Formula	Symmetry	System	Functional	ΔHf [eV atom⁻¹]
monoclinic NaBeF3 (sodium trifluoroberyllate)	Cc	-	r²SCAN+rVV10	-3.30
Na4LuO2F3	R-3m	-	r2SCAN meta-GGA	-2.99
VCr2C2	Cmcm	-	r2SCAN meta-GGA	-0.17
TlBa2TaO6	R-3	-	r2SCAN meta-GGA	-2.68
cubic Sc2RuPd	Fm-3m	-	r2SCAN meta-GGA	-0.80
Be(N3)Cl	P2/c	-	r2SCAN meta-GGA	-0.40
rhombohedral KLuS2 (potassium lutetium sulfide)	R-3m	-	HSE06 hybrid DFT	-2.04
tetragonal PdCuAl4	P4/mmm	-	r2SCAN meta-GGA	-0.42
cubic LiNiGa2	Fm-3m	-	r2SCAN meta-GGA	-0.38
hexagonal La7Lu	P-6m2	-	r²SCAN+rVV10	0.01
BaPdP2	Cmcm	-	r²SCAN+rVV10	-0.99
orthorhombic Ag2(NO3)Cl	Pnma	-	r2SCAN meta-GGA	-0.40
orthorhombic ThAl3C	Cmcm	-	r2SCAN meta-GGA	-0.23
tetragonal LaCu2N2	I-4m2	no spin	r2SCAN meta-GGA	-0.36
orthorhombic SrUON2	Imma	-	r2SCAN meta-GGA	-2.12
TaHS	P-3m1	-	DFT (PBEsol)	-0.74